| compound | space group | case | functional | remark | result |
|---|---|---|---|---|---|
| scheelite-type BaWO₄ | - | Na(Ba), site fraction 1/8 | PBEsol | - | net spin moment of the cell 0.953 μB; largest spin moment on one atom 0.056 μB |
| Hf3Cu4Si2 | P-62m | (10-10) surface, 21.6 Å film | HSE03 | doubtful: it includes the strain energy of another functional's geometry | surface energy 2.34 J/m² |
| Nb6WMo5 | Immm | (001) surface, 20.3 Å film | PET-MAD-S 1.6 (machine-learned potential) | - | surface energy 2.58 J/m² |
| Sc₄SnBi | #74 | - | r2SCAN | - | density 5.807 g/cm³; mean distance to the nearest neighbour 2.999 Å; lattice constant a 6.056 Å; lattice constant b 6.060 Å; lattice constant c 15.82 Å; mean distance from Sn to its 9 nearest neighbours 3.060 Å |
| Pt₂GeBi | #57 | (010) surface, 10.9 Å thick layer | PET-MAD-S 1.6 (machine-learned potential) | - | surface energy 0.79 J/m² |
| Ga₃Al₂As₅ | #119 | Zn(Ga) (site 2 of 2), site fraction 1/9 | PBEsol | - | substitution energy 0.85 eV |
| CsMgH3 | R-3m | O substituting for H (site 1 of 2), 3.7% O | PBEsol+SOC | doubtful: the moment doesn't fit the electron count, so bands are partly filled on this k-mesh | net spin moment of the cell 0.861 μB; largest spin moment on one atom 0.189 μB; largest orbital moment on one atom, in size 0.003 μB |
| Mg₄Au₃Bi | #166 | V(Au)⁰ (7-fold site), 32-site supercell | HSE06 | - | density of states within about 0.4 eV of the Fermi level 0.239 states/eV per atom |
| AuAg₄Sn | #38 | - | AM05 | doubtful: it includes the strain energy of another functional's geometry | formation energy -0.01 eV per atom |
| Pt₂ZnGa₂ | #164 | Ag(Zn), site fraction 1/6 | r2SCAN+SOC | - | substitution energy 1.15 eV |
| CdZn₂S₃ | #157 | - | r2SCAN+D3(BJ)-ATM | - | formation energy -0.95 eV per atom |
| AgAuSnTiTe₄ | #5 | - | PET-MAD-S 1.6 (machine-learned potential) | - | volume 33.2 Å³ per atom |